Formula, Space group, System, Theory, Remark, Result
low-density a-InGaZnO4 model with ρ = 5.24 g·cm⁻³, -, "O atom (bonded to 1 In and 1 Ga; to 2 In and 1 Ga without the defect; 1.59 Å from the defect) at interstitial H (charge -1; as a hydroxyl; nearest metals Zn at 2.4 Å, Zn at 2.4 Å, Ga at 2.6 Å, In at 2.9 Å and In at 3.5 Å)", DFT-r2SCAN, "such values missed their lab check; a learned potential made the glass; it may ionize in a larger cell; metals trap two of the electrons, and in HSE06 such forms are almost never as stable as charge +1", C_Q(¹⁷O) 4.87 MHz; EFG tensor asymmetry 0.54
electron-attachment-induced cleavage of vapor-phase WHCl2 into neutral WCl2 and the atomic hydrogen anion, -, -, r2SCAN-D4//ωB97X-D3(BJ), not checked against measurements; a ground state's spin is unsure, "Eth (thermochemical, 0 K) 2.27 eV"
"loss of one H atom from adsorbed SiH2 to the Rh(111) surface, leaving SiH* and H*", -, -, rev-vdW-DF2, not checked against measurements; a bond is so stretched that an adsorbate may be little more than its pieces, reaction energy at infinite separation of the adsorbed species -0.59 eV
monoclinic (P21/c) HfO2 with Si on 6.25% of the cation sites, -, "clamped to the polar phase's (111) plane at -2% biaxial strain, in its own lowest orientation, one quasi-random Hf30Si2O64 cell", DFT-PBEsol, not checked against measurements; the monoclinic phase is strongly distorted, "tr(ε^S)/3 (static, relative) 21.4; clamped out-of-plane static permittivity, long axis ≈55° and twofold axis ≈55° from the film normal, normal within its acute angle 19.8; mean optical dielectric constant 4.87; lowest eigenvalue of the clamped static dielectric tensor 15.5; intermediate principal low-frequency dielectric constant at constant strain, ionic plus electronic 21.0; ε_max^S (static, largest principal value) 27.7"
"Y–Ce co-doped polar o-phase Hf0.5Zr0.5O2 (Pca2_1) with Y on 6.25% and Ce on 3.12% of cation sites, compensated by vacancies on 1.56% of O sites", -, "stress-free, single Zr15Hf14Y2CeO63 special quasirandom structure, collective polarization reversal through the Pbcm intermediate with oxygen crossing the cation planes", r2SCAN+rVV10, -, average anion displacement relative to the cations 0.719 angstrom; effective anion charge averaged over the switching path -2.04 e
antipolar orthorhombic (Pbca) ZrO2 with In on 6.25% of the cation sites and Nb on 6.25% of the cation sites, -, "stress-free, one quasi-random Zr28In2Nb2O64 cell", HSE06 on r2SCAN+rVV10 geometries, not checked against measurements, ΔE vs. Pca2_1 -3.6 meV per formula unit
amorphous In-Ga-Zn oxide (In:Ga:Zn = 2:1:2), -, O vacancy holding one H (charge 0; with one electron trapped on metals), HSE06 on r2SCAN geometries, not checked against measurements; a learned potential made the glass; such forms are almost never the stable ones; most sites may ionize in a larger cell, "rms width of the whole ESR spectrum from In, Ga and H hyperfine splittings (mean of 5 sites) 376.0 mT; SD of the complete ESR hyperfine pattern from In, Ga and H (minimum of 5 sites) 104.0 mT; second-moment width √M2 of the whole EPR spectrum from In, Ga and H hyperfine couplings (highest of 5 sites) 718.4 mT; spread in overall ESR rms width from combined In, Ga and H hfs (1σ over 5 sites) 267.4 mT"
zinc-blende InP, F-43m, "P on In's site next to Si on In's site, charge +1, Cs symmetry, local vibrational mode: the highest of 10 found about its light atoms, mainly a stretch of P-Si", RPBE at r2SCAN's lattice, "the defect has a further local mode, which wasn't calculated; further local modes may be missing", "harmonic vibrational frequency (64-site supercell, single k-point) 462 1/cm"
monoclinic diarsenic tritelluride, -, "Sn-on-Te substitution (Sn_Te), 4i site, CN = 3 (As), d_avg = 2.80 Å, each μ equal to that of the pure element", rev-vdW-DF2 with HSE06 band edges, not checked against measurements, defect formation energy E^f for a mid-gap Fermi level 0.96 eV; most stable charge state with the Fermi level at midgap -1 e
"cyclo[CH(SiH2)CHCHCHCH](ads) → cyclo[CH(SiH)CHCHCHCH](ads) + H(ads) on the Ni-terminated (100) surface of δ-Ni2Si, indexed with b < a < c", -, -, harmonic transition-state theory on RPBE//rev-vdW-DF2, -, "lg(k_fwd/s⁻¹) at 200 °C 11.5; lg(k_fwd/s⁻¹) at 300 °C 11.9; lg(k_fwd/s⁻¹) at 400 °C 12.1; log10(k_rev/s⁻¹) at 300 °C, per site at unit coverages 11.7"
dissociation of adsorbed PO into adsorbed O and adsorbed P on Si-terminated RhSi(011) with the MnP structure (b < a < c setting), -, -, RPBE//rev-vdW-DF2, not checked against measurements, reaction energy at infinite separation of the adsorbed species 0.69 eV
one Hf atom on substrate-free monolayer 1H-MoS2 with a Mo-centred vacancy including three of its first-shell S atoms (cut from the top face), -, -, RPBE on r2SCAN+rVV10 geometries, the same calculation in r2SCAN+rVV10 missed its lab check, E_sheet + E_free atom − E_sheet+atom at the most stable site 7.70 eV; energy at the global minimum site vs. adatom on the pristine sheet -5.76 eV
Si-O bond-breaking step in wet etching of low-k SiCOH (modeled by the Si(OSiH3)(CH3)2-OSiH3 cluster) by HF in water, -, "3 additional explicit H₂O, etchant at 1 mol L⁻¹, associative reaction path", r2SCAN-D4/SMD//B3LYP-D4, this method missed its lab check, activation free energy at 25 °C (largest rise from the reactants or any earlier minimum) 82.1 kJ/mol; decadic logarithm of the Eyring–Polanyi rate per bond in s⁻¹ at 25 °C with etchant at 1 mol dm⁻³ -1.6
CHC(CH)O* → CHCO* + CH* on Ru(10-15), -, -, harmonic transition-state theory on RPBE//rev-vdW-DF2, -, "lg(k_fwd/s⁻¹) at 200 °C 4.4; lg(k_fwd/s⁻¹) at 300 °C 6.0; lg(k_fwd/s⁻¹) at 400 °C 7.1; log10(k_rev/s⁻¹) at 300 °C, per site at unit coverages -0.5"
the gas-phase dissociative ionization e⁻ + HfCp2Cl → HfCp2 + Cl⁺ + 2 e⁻, -, -, PBE0-D3(BJ)//ωB97X-D3(BJ), not checked against measurements; a ground state's spin is unsure, "Eth (thermochemical, 0 K) 18.34 eV"
dissociation of adsorbed SiHI into SiH* and I* on Si-terminated TaSi2(10-12), -, -, harmonic transition-state theory on RPBE//rev-vdW-DF2, the surface itself rearranges, "log10(k_rev/s⁻¹) at 300 °C, per site at unit coverages 5.1"
clean cobalt (0001) surface, -, "ordered monolayer of the phosphonic acid C12H27O3P (R-PO(OH)2 → RPO3* + H2, R = dodecyl), 3.81 × 10¹⁴ molecules/cm², 1 per cell", rev-vdW-DF2, this kind of calculation missed its lab check; such tilts were far too large, polar angle of the tail axis measured from the substrate normal 45 deg
B2H6 adsorbed on the clean AlN(10-10) surface, -, 1.08 intact molecules per nm², rev-vdW-DF2//r2SCAN+rVV10, "not checked against measurements; at best metastable, as a reacted form is lower in r2SCAN+rVV10", "adsorption energy, defined as E(adsorbate/surface) − E(surface) − E(free adsorbate) -0.79 eV"
reaction Al(Cp)* → Al* + (Cp)* on Al-terminated θ-CuAl2(001) precovered with 10.9 Al per nm², -, slab cell with a surface area of 1.46 nm², RPBE//rev-vdW-DF2, an adsorbed state may be short-lived, ETS − E(separately adsorbed products) 0.74 eV
α-cristobalite SiO2(101) with 4.9 single silanols per nm², -, "reaction Ta-O-H* + HfCl4 → Ta-O-HfCl3* + HCl (next cycle's ligand exchange; following O-H* + TaCl5 → O-TaCl4* + HCl and then O-TaCl4* + H2O → O-TaCl3(OH)* + HCl and then O-TaCl3(OH)* + H2O → O-TaCl2(OH)2* + HCl and then O-TaCl2(OH)2* + H2O → O-TaCl(OH)3* + HCl and then O-TaCl(OH)3* + H2O → O-Ta(OH)4* + HCl; the grafted Ta is bonded to one O and one OH of the surface), 1.63 nm² cell", r2SCAN+rVV10, not checked against measurements, "adsorption energy before reaction, E(adsorbed) − E(separated) -2.14 eV; energy change on going from the separated reactants to the separated products -0.92 eV; reaction energy from separated reactants to separated products, best site found -1.07 eV; energy change from separated reactants to products still adsorbed on the surface -1.24 eV; energy required to desorb the gaseous product 0.32 eV"
gaseous dimethylcadmium (CdMe2), -, "Cd atom (bonded to 2 C), isolated, in vacuum", r2SCAN on r2SCAN+rVV10 geometries, -, "ground-state partial charge on Cd from Bader analysis 0.69 e; final-state partial charge on Cd from Bader analysis, including the charge of the core hole 1.29 e"
non-crystalline In–Ga–Zn oxide with [In]:[Ga]:[Zn] = 2:2:1, -, "O atom (bonded to 2 In and 1 Ga; to 3 In and 1 Ga without the defect; 3.89 Å from the defect) at interstitial H (charge +1; as a hydroxyl; nearest metals In at 2.5 Å, In at 2.7 Å, In at 2.7 Å, In at 2.7 Å and Zn at 2.7 Å)", LAK on r2SCAN geometries, such values missed their lab check; a learned potential made the glass; includes a lasting rearrangement of the glass, C_Q(¹⁷O) 4.04 MHz
Cu2O(100) with 5.6 bridging OH per 100 Å² (model for the native oxide on copper), -, "reaction [C2H5O]* + HfCl4 → Cl* + [C2H5O]HfCl3 at a full inhibitor layer of ethanol (bound by EtOH + OH* → C2H5O* + H2O; 5.6 per nm²), less one molecule per cell,, in-plane cell area 1.43 nm²", optB88-vdW//r2SCAN+rVV10, "not checked against measurements; from a constrained structure, not a true saddle", energy of the transition state with respect to the separated reactants -0.06 eV; activation energy Ea referenced to the adsorbed state 0.84 eV
amorphous In-Ga-Zn oxide (In:Ga:Zn = 5:1:3), -, "O atom (bonded to 2 In and 2 Zn; 3.96 Å from the defect) at an O vacancy (charge +2; the missing O was bonded to 3 In and 1 Zn; nearest metals Zn at 2.1 Å, In at 2.5 Å, In at 2.8 Å, In at 2.9 Å and Zn at 3.2 Å)", DFT-r2SCAN, such values missed their lab check; a learned potential made the glass; includes a lasting rearrangement of the glass, C_Q(¹⁷O) 1.31 MHz; EFG tensor asymmetry 0.79
an isolated pair of neutral Ne and Se atoms, -, "lowest electronic state found, spin-unrestricted", scalar-relativistic r2SCAN, -, ⟨S²⟩ at 1 Å 0.00; ⟨S²⟩ at 1.1 Å 0.00; ⟨S²⟩ at 1.2 Å 0.00; ⟨S²⟩ at 1.3 Å 0.00; ⟨S²⟩ at 1.4 Å 0.00; ⟨S²⟩ at 1.5 Å 0.00
"Mg and Hf co-doped wurtzite AlN (25% and 25% of cation sites, respectively)", -, "zero pressure, one Al24Mg12Hf12N48 SQS", DFT-HSE06, -, c-axis longitudinal speed of sound under open-circuit conditions 6.61 km/s
H12Si108 model of a-Si:H with 10% H, -, "reaction Si-H + HF → Si-F + H2 of one molecule with one Si-H bond, at a 1.5 Å bond chosen as representative, where the Si under attack has one H neighbor at 1.50 Å and three Si at 2.30, 2.30 and 2.36 Å, and the leaving H is bound to 1 Si", r2SCAN+rVV10, this method missed its lab check on reaction energies; a learned potential made the glass; some cells of the glass have a lower form, "reaction energy ΔE (from the isolated molecule and bare glass, byproduct released as gas, negative if favorable) -1.00 eV"
bare Mo(110) surface, -, "surface Mo atom (bonded to 10 Mo, and to 2 C and Ru of the adsorbate; 0.1 Å below the adsorbate-free surface's top heavy atom) beside intact adsorbed tricarbonyl(1,3-cyclohexadiene)ruthenium, adsorbate coverage of 0.89 per nm²", PBEsol ΔSCF on r2SCAN+rVV10 geometries, "its lab check passed, but had no case like this", Fermi-referenced Mo 3d5/2 XPS binding energy calibrated to a single measured peak 227.47 eV; ΔBE(Mo 3d5/2) vs. the substrate peak -0.42 eV
tetragonal PbTiO3(001) thin film (space group P4mm) with iridium (001) top and bottom electrodes shorted together, -, "17 cation planes thick, ending in TiO2, fcc Ir strained to fit the film, abrupt single-domain model", TASK on r2SCAN+rVV10 geometries, "not checked against measurements; carriers spilled into the film in r2SCAN+rVV10, so barriers and fields reflect a pinned band edge, not the interface", "through-thickness electric field in the film (positive along P, negative against it) -3.3 MV/cm"
amorphous gallium zinc oxide with an atomic Ga:Zn ratio of 1:1, -, "O atom (bonded to 1 Ga and 3 Zn; 3.50 Å from the defect) at an O vacancy (charge 0; the missing O was bonded to 2 Ga and 2 Zn; nearest metals Zn at 1.7 Å, Ga at 1.8 Å, Ga at 1.8 Å, Zn at 2.6 Å and Zn at 3.1 Å)", DFT-r2SCAN, not checked against measurements; a learned potential made the glass; with the core hole its sign may differ, "initial-state O 1s core-level binding energy shift relative to the O average in the defect-free film 0.48 eV; O 1s binding energy shift without final-state effects, relative to the same atom in the absence of the defect 0.11 eV"
gas-phase ion-pair formation e⁻ + AlHMeCl → AlHMe⁺ + Cl⁻ + e⁻, -, -, CCSD(T)//ωB97X-D3(BJ), not checked against measurements, "Eth (thermochemical, 0 K) 8.28 eV"
4H-carborundum, P63mc, "C–B complex (C_i–B_Si), 4H polytype, charge 0, spin 1/2, on the hexagonal site of Si, about Cs symmetry, nucleus: C with 1 C at 1.52 Å and 3 Si at 1.86 to 1.99 Å, 1.52 Å from the atom with the most spin", DD-PBE0 on HSE06 geometries, -, carbon-13 contact hyperfine coupling -19.4 MHz; b(¹³C) (where A∥ = a + 2b) 2.73 MHz; Voronoi spin population of the atom 0.028 electrons